Simulation summary

amorphous Al2O3 with 7.2 OH per nm², reaction [C4H10O3Si]H* + MoO2Cl2 → [C4H10O3Si]MoO2Cl* + HCl at a full inhibitor layer of butyltrihydroxysilane (bound by Si(nBu)(OH)3 + OH* → SiC4H11O3* + H2O; 3.6 per nm²), less one molecule per cell,, 1.11 nm² cell by r2SCAN+rVV10 (remark: an unconfirmed saddle; one patch of a glass that a learned potential made; the reference layer relaxed to a lower form; the slab has a lower form) → Bader partial charge on the reacting O atom in the transition-state structure -1.39 e, Bader partial charge on the reacting H atom in the transition-state structure 0.51 e, Bader partial charge on the reacting Mo atom in the transition-state structure 2.60 e, Bader partial charge on the reacting Cl atom in the transition-state structure -0.58 e